Calculated properties

Within PET-MAD-S 1.6 (machine-learned potential), HfNb5 (C2/m) is found to have a volume of 18.8 Å³ per atom.

Ga3AlNAs3 (Pm) ((001) plane strained biaxially by -0.5%) was studied in PBEsol, where its energy relative to the unstrained cell equals 0.535 meV/atom and its mean in-plane stress, positive in tension equals -0.884 GPa.